GGA-PBEsol gives phosphorus atoms randomly occupying aluminum lattice sites in copper dialuminide (CuAl2) (I4/mcm) (6.2 per 100 lattice sites, or 9% of the Al sites) a minimum interatomic distance r_min for P-P pairs of 2.42 Å, a minimum interatomic distance r_min for P-Cu pairs of 2.37 Å, a minimum interatomic distance r_min for P-Al pairs of 2.45 Å, a minimum interatomic distance r_min for Cu-Cu pairs of 2.38 Å, a minimum interatomic distance r_min for Cu-Al pairs of 2.46 Å and a minimum interatomic distance r_min for Al-Al pairs of 2.62 Å.